Simulation summary

PBEsol gives a free-standing 0.68 nm thick (111) film of Pt (Fm-3m) (3 atomic layers, with 7.5 O atoms/nm² adsorbed in an ordered layer on the top face) a perpendicular offset Δz of O above the highest-lying atom of the film of 1.14 angstrom and a smallest O adatom–Pt nearest-neighbour separation of 2.01 angstrom.